Computed values

AgAu4Al in P-6m2 was studied in BLYP, where its energy of formation equals -0.1 eV/atom.

Within PBEsol, FePtNi6 in Cmcm is found to have a lattice constant a of 7.103 Å, a lattice constant b of 10.02 Å, a lattice constant c of 5.021 Å, a density of 11.21 g/cm³, a mean distance to the nearest neighbour of 2.469 Å and a shortest distance from Fe to its first shell of neighbours of 2.458 Å.

GeSeSnTe in R3m, No. 160 (+1.5% biaxial strain in the (0001) plane) was studied in MACE-MPA-0 (machine-learned potential), where its volume equals 29 Å³/atom.

tetragonal calcium titanate perovskite (-3% uniaxial strain along [110], other dimensions held) was studied in r2SCAN, where its calculated band gap equals 2.8 eV. In experiments on CaTiO3 (Pnma), the band gap is 3.4 eV (n-type).

Within MACE-MPA-0 (machine-learned potential), B2Ir3Mn2Pt3 in P4mm, No. 99 is found to have a shear modulus (Hill average) of 49.83 GPa, a Young's modulus (Hill average) of 139.0 GPa, an elastic constant C11 of 408.7 GPa, an elastic constant C12 of 124.4 GPa, an elastic constant C13 of 130.6 GPa and an elastic constant C33 of 387.2 GPa.

CdCu2O4Si in P-3m1, No. 164 was studied in SevenNet-0 (machine-learned potential), where its elastic constant C11 equals 141.6 GPa, its elastic constant C12 equals 101.3 GPa, its elastic constant C13 equals 128.7 GPa, its elastic constant C33 equals 383.6 GPa and its elastic constant C44 equals -18.77 GPa.

Within rSCAN, INbP in P-6m2, No. 187 is found to have a density of states within about 0.2 eV of the Fermi level of 0.880 states/eV per atom.

HfN2Ti in Pmmn, No. 59 was studied in PET-OMat-S (machine-learned potential), where its volume equals 11 Å³/atom.

Within PBEsol, AuZn3 in Pm-3m, No. 221 is found to have a lowest optical phonon at the zone centre (negative if imaginary) of 79.91 cm⁻¹.

Within PET-OMAD-S (machine-learned potential), AlC2InTi4 in P-6m2, No. 187 (remark: without LO-TO splitting) is found to have a top optical phonon of 657 cm-1.

A 2D form of antimony trisulfide (-1.6% uniaxial strain along a shortest lattice vector) was studied in HSE06@PBE, where its calculated smallest direct gap equals 1.450 eV.

rhombohedral Bi in R-3m (+1.5% uniaxial strain along [1-100]) was studied in PBEsol (remark: doubtful), where its density of states within about 0.2 eV of the Fermi level equals 0.071 states/eV per atom.